Calculations on In3AlAs2Sb2 [P3m1] with GAM yield a bulk modulus B_0 of 37 GPa.
With PET-MAD-S 1.6 (machine-learned potential), we obtain for AlIn4P4Sb [P1] a bulk modulus B_0 of 62 GPa.
With MACE-MPA-0 (machine-learned potential), we obtain for MgIn3O [Pm-3m] a bulk modulus B_0 of 23 GPa.
Calculations on CaZn2O3 [Immm] with rigid-ion Morse (force field) yield a bulk modulus B_0 of 140 GPa.
With PET-MAD-S 1.6 (machine-learned potential), we obtain for AlB4As5 [R3m] a bulk modulus B_0 of 109 GPa.
With PET-OMat-S (machine-learned potential), we obtain for LiTaIrGa [F-43m] a bulk modulus B_0 of 183 GPa.
Calculations on BaSrBiAsO6 [R3] with PBEsol yield a bulk modulus B_0 of 135 GPa.
With PBEsol, we obtain for TiCoIrSn [I-4m2] a bulk modulus B_0 of 213 GPa.
Calculations on MgHgPb2P4 [I-4] with PBEsol yield a bulk modulus B_0 of 55 GPa.
Calculations on CaMg2Sb2 [P-3m1] (P = 8 GPa) with PET-OMAD-S (machine-learned potential) yield a bulk modulus B_0 of 73 GPa.
Calculations on Ta2VMo [Fm-3m] with BEEF-vdW yield a bulk modulus B_0 of 207 GPa.
With PET-OMAD-S (machine-learned potential), we obtain for AgAlTe2 (silver aluminum telluride) [P-4m2] a bulk modulus B_0 of 48 GPa.
Calculations on Ca2ZnAl3 [R-3m] with MACE-MPA-0 (machine-learned potential) yield a bulk modulus B_0 of 55 GPa.
With SevenNet-0 (machine-learned potential), we obtain for NiPtPb2 [P-3m1] a bulk modulus B_0 of 91 GPa.
With PET-OMat-S (machine-learned potential), we obtain for PdIn2SnBi [P3m1] a bulk modulus B_0 of 48 GPa.
With PBEsol, we obtain for Zr6FeIn2 [P-62m] a bulk modulus B_0 of 106 GPa.
With PET-OMAD-S (machine-learned potential), we obtain for MgHgCdS3 [Imm2] a bulk modulus B_0 of 58 GPa.
With PBEsol, we obtain for Pb7SnSe8 [P4/mmm] a bulk modulus B_0 of 54 GPa.
Calculations on Zn4S2SeTe [Cm] with PET-OMAD-S (machine-learned potential) yield a bulk modulus B_0 of 63 GPa.
Calculations on ScVB4 [P6/mmm] with r²SCAN yield a bulk modulus B_0 of 239 GPa.
Calculations on SrZnInSi2 [Imm2] with PET-OMAD-S (machine-learned potential) yield a bulk modulus B_0 of 60 GPa.
With PBEsol, we obtain for Ag2HgSiOTe3 [Cm] a bulk modulus B_0 of 33 GPa.
With PBEsol, we obtain for Al7P5As2 [R3m] a bulk modulus B_0 of 82 GPa.
Calculations on MoPdGeSi [Pmn21] with PBEsol yield a bulk modulus B_0 of 179 GPa.